When S impurity at the Σ9 (114)[1-10] symmetric tilt grain boundary in face-centered cubic Ir (area per solute atom of 1.25 nm²) is calculated with RPBE (remark: the same calculation in r2SCAN missed its lab check), the impurity segregation energy from substitutional solution in bulk iridium, energetically most favourable site (negative if bound) is -1.49 eV.